DFT results

Formula	Case	Theory	Remark	Specific resistance added to the clean boundary's [fΩ m²]	Specific resistance [fΩ m²]	Mean electron reflection probability [%]	Landauer conductance per area [×10¹⁵ S/m²]
Al solute at the Σ5 (210)[001] STGB in bcc W	replacing W, 1.11 solute atoms per nm²	PBEsol+SOC + Landauer transport	the same calculation in r2SCAN missed its lab check on pure metals' clean boundaries; may not be converged	0.080	1.67	56.9	0.3412